## Hf₃Zr₃VBi₂ (space group P31m, No. 157)
mBEEF results
DOS within ~0.4 eV of EF: 0.809 states/eV per atom

## Zn₅NiSe₈ (space group F4̄3m, No. 216)
TM results
remark: doubtful: it includes the strain energy of another functional's geometry
formation energy: -0.21 eV atom⁻¹

## CsFeMo₂O₈ (space group P3̄m1, No. 164), neutral vacancy on the Mo sublattice, 36-atom simulation cell
DFT (LDA) results
remark: not the ground state
total magnetic moment per cell: 15 μB
maximum local spin moment: 4.043 μB

## TiS5 (space group Cmcm), sheet, 3 layers
r²SCAN+D3(BJ) results
cleavage energy: 0.32 J/m2